First-principles data

Calculations on the (11-20) surface of Cd2Zn3S2Te3 (space group R3m) (6.3 Å film) with DFT (PBEsol) yield a computed minimum direct band gap of 1.683 eV. With HSE06 hybrid DFT, we obtain for a (100) film of BaN2Zr (about 10 Å thick, with Sr for the outermost Ba) a computed minimum direct band gap of 1.978 eV. Calculations on the (010) facet of orthorhombic GaIn3P3Sb (space group Amm2) (20.9 Å film) with HSE06 hybrid DFT yield a computed minimum direct band gap of 0.725 eV. With HISS, we obtain for a sheet of trigonal GeInS3 (space group P-31m) (4 layers) a computed minimum direct band gap of 3.173 eV. Calculations on the (100) facet of tetragonal AgLaO (space group P4/nmm) (10.0 Å film) with HSE06 hybrid DFT (remark: doubtful: the gap is so narrow that the bands may be crossed or inverted) yield a computed minimum direct band gap of 0.182 eV. With HISS, we obtain for the (11-20) facet of rhombohedral Cs3CuRb2Sb2 (space group R-3m) (12.5 Å film) a computed minimum direct band gap of 0.876 eV. With HSE06 hybrid DFT, we obtain for the (010) facet of monoclinic ordered InP0.25As0.75 (space group Cm) (6.4 Å film) a computed minimum direct band gap of 1.464 eV. With HSEsol, we obtain for the (11-20) facet of rhombohedral ordered Cd0.8Hg0.2Se (space group R3m) (6.5 Å film) a computed minimum direct band gap of 2.028 eV. With HISS+SOC, we obtain for hexagonal AlGa2Sb3 (space group P6_3mc) a computed minimum direct band gap of 0.926 eV. Calculations on the (100) facet of monoclinic BrTe2ThTl (space group P2_1/m) (9.1 Å film) with TASK yield a computed minimum direct band gap of 2.619 eV. Calculations on the (100) facet of tetragonal AgBO4Zn2 (space group I-42m) (9.5 Å film) with HSE03 yield a computed minimum direct band gap of 1.875 eV. Calculations on the (100) surface of K2CaBr4 (space group C2/m) (6.1 Å film) with N12-SX yield a computed minimum direct band gap of 5.195 eV.